Computed values

crystal; method; remark; result
a-Si3N4; r2SCAN+rVV10; a learned potential made the glass; "density ρ 3.105 g/cm³; elastic modulus 275 GPa; mean cation coordination number 4.03; average bond length 1.742 angstrom; E_form -1.08 eV per atom"
a-Ge0.37As0.2Se0.19S0.24; r2SCAN with HSE06's shift; "a learned potential made the glass; this method failed a lab check: Tauc gap, between like materials"; calculated optical band gap (Tauc) 1.20 eV
amorphous Si31Se50Te19; r2SCAN with HSE06's shift; "a learned potential made the glass; this method failed a lab check: Tauc gap, between like materials"; calculated optical band gap (Tauc) 1.74 eV
a-Zn0.69In0.17W0.14O1.365; r2SCAN with HSE06's shift; a learned potential made the glass; refractive index at 633 nm 2.087
amorphous As40Ge29Te31; r2SCAN with HSE06's shift; "a learned potential made the glass; this method failed a lab check: Tauc gap, between like materials"; calculated optical band gap (Tauc) 0.523 eV
a-In0.43Ge0.3Zn0.27O1.515; r²SCAN; a learned potential made the glass; static k value 13.4
amorphous B-Si-O (cation ratio B:Si = 53:47); r2SCAN+rVV10; a learned potential made the glass; "density ρ 2.037 g/cm³; elastic modulus 37.2 GPa; mean cation coordination number 3.46; average bond length 1.503 angstrom; E_form -2.75 eV per atom"
a-Ge0.22Sb0.38Te0.4; r2SCAN with HSE06's shift; "a learned potential made the glass; this method failed a lab check: Tauc gap, between like materials"; calculated optical band gap (Tauc) 0.376 eV
a-Hf0.63Ba0.37O1.63; r²SCAN; a learned potential made the glass; static k value 16.5
a-Hf0.65Te0.35O2; r²SCAN; a learned potential made the glass; static k value 19.3
amorphous Sb32Si13Te55; r²SCAN; a learned potential made the glass; static k value 25.4
amorphous As32Se58Te10; r2SCAN with HSE06's shift; a learned potential made the glass; refractive index at 1550 nm 3.136
amorphous In65Ge22Hf13 oxide; r²SCAN; a learned potential made the glass; static k value 15.8
amorphous As31Ga18Se51; r2SCAN with HSE06's shift; "a learned potential made the glass; this method failed a lab check: Tauc gap, between like materials"; calculated optical band gap (Tauc) 1.46 eV
a-Sn0.8In0.2O1.9; r²SCAN; a learned potential made the glass; static k value 14.3
a-SiAlOxNy (Si:Al = 89:11, O:N = 13:87); r2SCAN+rVV10; a learned potential made the glass; "density ρ 3.049 g/cm³; elastic modulus 238 GPa; mean cation coordination number 4.03; average bond length 1.746 angstrom; E_form -1.32 eV per atom"
amorphous Ti54Hf24Zr17Si5 oxide; r²SCAN; a learned potential made the glass; static k value 23.6
a-Al0.45Si0.28La0.27O1.64; r2SCAN with HSE06's shift; a learned potential made the glass; refractive index at 633 nm 1.732
a-Si0.66N0.29C0.05 (ρ = 2.578 g/cm³); r²SCAN; a learned potential made the glass; static k value 12.7
a-Sb0.37Te0.63; r2SCAN with HSE06's shift; "a learned potential made the glass; this method failed a lab check: Tauc gap, between like materials"; calculated optical band gap (Tauc) 0.703 eV
a-Ge0.44Sb0.17Se0.39; r2SCAN with HSE06's shift; "a learned potential made the glass; this method failed a lab check: Tauc gap, between like materials"; calculated optical band gap (Tauc) 0.559 eV
a-Zr0.82Sr0.18O1.82; r2SCAN+rVV10; a learned potential made the glass; "density ρ 5.246 g/cm³; elastic modulus 112 GPa; mean cation coordination number 6.50; average bond length 2.224 angstrom; E_form -3.62 eV per atom"
a-Sn0.14Ge0.29Se0.57; r2SCAN with HSE06's shift; "a learned potential made the glass; this method failed a lab check: Tauc gap, between like materials"; calculated optical band gap (Tauc) 1.32 eV
a-Ge0.2Te0.38S0.42; r2SCAN+rVV10; a learned potential made the glass; "density ρ 4.045 g/cm³; elastic modulus 16.5 GPa; mean number of nearest neighbours 2.45; average bond length 2.418 angstrom; E_form -0.118 eV per atom"
amorphous Ge59Si41 oxide; r2SCAN with HSE06's shift; a learned potential made the glass; "calculated optical band gap (Tauc) 5.26 eV; refractive index at 633 nm 1.553"
a-In0.43Sn0.38Si0.19O1.785; r²SCAN; a learned potential made the glass; static k value 12.7
Ni0.65B0.35 amorphous alloy; r²SCAN; a learned potential made the glass; "density ρ 7.849 g/cm³; mean number of nearest neighbours 11.5; average bond length 2.304 angstrom; E_form -0.170 eV per atom"
a-Ta0.8Si0.2O2.4; r2SCAN+rVV10; a learned potential made the glass; "density ρ 6.618 g/cm³; elastic modulus 90.1 GPa; mean cation coordination number 5.27; average bond length 1.899 angstrom; E_form -3.00 eV per atom"
amorphous Sn57Si30Ga8Zn5 oxide; r2SCAN+rVV10; a learned potential made the glass; "density ρ 5.011 g/cm³; elastic modulus 90.6 GPa; mean cation coordination number 4.97; average bond length 1.933 angstrom; E_form -2.08 eV per atom"
a-Sn0.31Ge0.28In0.22Ga0.19O1.795; r2SCAN with HSE06's shift; a learned potential made the glass; refractive index at 633 nm 1.975
amorphous Si71Mg29 oxide; r2SCAN+rVV10; a learned potential made the glass; "density ρ 2.524 g/cm³; elastic modulus 78.8 GPa; mean cation coordination number 4.17; average bond length 1.747 angstrom; E_form -2.96 eV per atom"
a-Ti0.48Zr0.29Si0.23O2; r²SCAN; a learned potential made the glass; static k value 16.4